Within revM11, Ba3SrPd4Te4 (C2, #5) (ε_biax = +0.75% in the (010) plane) is found to have a theoretical lowest direct bandgap of 4.936 eV.
α-tetrathiafulvalene (C6H4S4) (P2_1/c, #14) (at p = 0.5 GPa) was studied in DFT (LDA), where its theoretical lowest direct bandgap equals 1.099 eV.
Within HSE06+D3, C4O2Se4 (P2_1/c, #14) (at p = 1.5 GPa) is found to have a theoretical lowest direct bandgap of 3.482 eV.
elemental fluorine (F) (I4/m, #87) (at p = 8 GPa) was studied in TASK, where its theoretical lowest direct bandgap equals 3.770 eV.
HfZr7N8O4 (Imm2, #44) was studied in DD-PBE0, where its theoretical lowest direct bandgap equals 2.998 eV.
Within HSE06+D3(BJ), HfPt2Se4Te2 (Cm, #8) is found to have a theoretical lowest direct bandgap of 0.779 eV.
Within B3LYP, Ba4Si2N4Br2ICl (P1, #1) (using the Ba4C2N4Br2ICl cell parameters) is found to have a theoretical lowest direct bandgap of 4.040 eV.
Within DFT-PBEsol, UCd2P2O10 (C2/m) (remark: doubtful) is found to have a theoretical lowest direct bandgap of 1.705 eV.